Computed values

a-InGaZnO4 at a low density of 5.24 g/cm³, O atom (bonded to 1 Ga and 2 Zn at 1.81 to 1.93 Å), defect-free, quenched sample 6 by HSE06 on r²SCAN geometries (remark: such values missed their lab check; a learned potential made the glass) → quadrupole coupling C_Q of ¹⁷O 5.01 MHz